First-principles data

Formula	System	Method	Remark	Result
amorphous InGaZnO4 (cooled at 3 K/ps)	O atom (neighbours Ga at 1.84 Å (which has 4 O), Ga at 1.86 Å (4 O), In at 2.19 Å (5 O)), defect-free, quenched sample 2, 1 eV broadening, energy scale calibrated to ZnO's measured peak	r²SCAN with a full core hole	such values missed their lab check; a learned potential made the glass	O K-edge onset energy (σ = 0.25 Mb) 532.40 eV; absorption-weighted mean photon energy ⟨E⟩ at the O K edge from 528 to 548 eV 538.58 eV; E_peak (O K-edge XAS, peak 1 of 3) 534.3 eV; energy of the 2nd of 3 peaks in the O K-edge XANES 544.5 eV; position of the 3rd of 3 oxygen K-edge X-ray absorption peaks 547.2 eV
amorphous mixed oxide of indium, gallium and zinc in the atomic proportions 2:2:1	O atom (neighbours Zn at 1.89 Å (which has 4 O), In at 2.05 Å (5 O), In at 2.07 Å (6 O)), defect-free, quenched sample 2, 1 eV broadening, energy scale calibrated to ZnO's measured peak	r²SCAN with half a core hole	such values missed their lab check; a learned potential made the glass	O K-edge onset energy (σ = 0.25 Mb) 530.94 eV; absorption-weighted mean photon energy ⟨E⟩ at the O K edge from 528 to 548 eV 538.77 eV; E_peak (O K-edge XAS, peak 1 of 4) 532.3 eV; energy of the 2nd of 4 peaks in the O K-edge XANES 536.7 eV; position of the 3rd of 4 oxygen K-edge X-ray absorption peaks 538.3 eV; oxygen K-edge absorption peak energy (4th of 4 peaks) 542.1 eV
amorphous mixed oxide of indium, gallium and zinc in the atomic proportions 1:1:4	O atom (of a hydroxyl; neighbours Ga at 1.92 Å (which has 4 O), Zn at 2.09 Å (4 O), Zn at 2.14 Å (4 O); H at 1.004 Å; 1.0 Å from the defect) at interstitial H (charge +1; as a hydroxyl; nearest metals Ga at 2.5 Å, Zn at 2.5 Å, Zn at 2.5 Å, Zn at 2.6 Å and Zn at 2.9 Å), 1 eV broadening, energy scale calibrated to ZnO's measured peak	LAK with a full core hole on r²SCAN geometries	such values missed their lab check; a learned potential made the glass	O K-edge onset energy (σ = 0.25 Mb) 534.27 eV; absorption-weighted mean photon energy ⟨E⟩ at the O K edge from 528 to 548 eV 539.34 eV; E_peak (O K-edge XAS, peak 1 of 2) 537.7 eV; energy of the 2nd of 2 peaks in the O K-edge XANES 539.7 eV
amorphous In-Ga-Zn oxide (In:Ga:Zn = 5:1:6)	O atom (neighbours Zn at 1.87 Å (which has 4 O), In at 2.03 Å (5 O), In at 2.14 Å (6 O); 2.9 Å from the defect) at an O vacancy (charge +2; the missing O was bonded to 2 In and 1 Ga; nearest metals In at 2.2 Å, Ga at 2.5 Å, Zn at 3.2 Å, Zn at 3.3 Å and In at 3.3 Å), 1 eV broadening, energy scale calibrated to ZnO's measured peak	LAK with a full core hole on r²SCAN geometries	such values missed their lab check; a learned potential made the glass; includes a lasting rearrangement of the glass	O K-edge onset energy (σ = 0.25 Mb) 531.22 eV; absorption-weighted mean photon energy ⟨E⟩ at the O K edge from 528 to 548 eV 538.56 eV; E_peak (O K-edge XAS, peak 1 of 4) 533.5 eV; energy of the 2nd of 4 peaks in the O K-edge XANES 540.5 eV; position of the 3rd of 4 oxygen K-edge X-ray absorption peaks 544.1 eV; oxygen K-edge absorption peak energy (4th of 4 peaks) 546.3 eV